Computed values

| compound | case | theory | remark | result |
|---|---|---|---|---|
| olivine Cd2GeO4 | (121) facet | r2SCAN meta-GGA | - | surface energy 1.0 J/m^2 |
| C2/c CaAl4O7(100) on C2/m Al2O3(100) | - | r2SCAN+rVV10 with HSE06 band edges | - | E_v(CaAl4O7) - E_v(Al2O3) -0.0228 eV; E_c(CaAl4O7) - E_c(Al2O3) -0.781 eV |
| F-43m CdSe(100) on Fm-3m PbSe(100), fit 2 | - | r2SCAN+rVV10 with HSE06 band edges | - | E_v(CdSe) - E_v(PbSe) -0.944 eV; E_c(CdSe) - E_c(PbSe) 0.136 eV |
| Fm-3m Au(110) on P63mc InN(11-20) | - | r2SCAN+rVV10 with HSE06 band edges | this method failed a lab check: a barrier's change between two metals on one substrate | n-type barrier height -0.510 eV; p-type barrier height 1.19 eV |
| Ia-3 Y2O3(110) on I-42d CuAlS2(110) | - | r2SCAN+rVV10 | - | work of separation per unit area 1.79 J/m^2; shortest nearest-neighbour distance across the interface 1.76 angstrom; interface dipole Δ -3.32 eV |
| Ir(001) on Zr-ended SrZrO3(010) (orthorhombic perovskite structure) | - | r2SCAN+rVV10 | - | interlayer distance at the interface 2.07 angstrom |
| Al on AlP(001) | - | r2SCAN with HSE06 band edges | this method failed a lab check: a barrier's change between two contacts on one III–V crystal; this method failed a lab check: a barrier's change between two nitrides or other such compounds on Si or Ge | n-type barrier height 0.704 eV; p-type barrier height 1.55 eV |
| interface of InGaAs (In content 62.5%) with InAlAs (In content 43.75%), strained to InP (001) | - | HSE06 + spin-orbit coupling | - | E_c(In0.4375Al0.5625As) - E_c(In0.625Ga0.375As) 0.676 eV; E_v(In0.625Ga0.375As) - E_v(In0.4375Al0.5625As) 0.316 eV; theoretical band gap of In0.625Ga0.375As 0.536 eV; theoretical band gap of In0.4375Al0.5625As 1.53 eV |
| P-31m SrSb2O6(10-11) on Cmcm Ta3N5(001), fit 2 | - | r2SCAN+rVV10 | - | work of separation per unit area 2.18 J/m^2; shortest nearest-neighbour distance across the interface 2.01 angstrom; interface dipole Δ 0.573 eV |
| MoO2(001) [P42/mnm] grown on MgO(100) [Fm-3m] | - | r2SCAN+rVV10 | - | shortest nearest-neighbour distance across the interface 2.05 angstrom; interface dipole Δ 0.934 eV |
| Fm-3m Ac(111) on R-3m KNdTe2(0001) | - | r2SCAN+rVV10 | - | shortest nearest-neighbour distance across the interface 3.61 angstrom; interface dipole Δ 1.97 eV |
| Ag(111) [Fm-3m] grown on MgO2H2(0001) [P-3m1] | - | r2SCAN+rVV10 | this method failed a lab check: work of separation | work of separation per unit area 0.408 J/m^2 |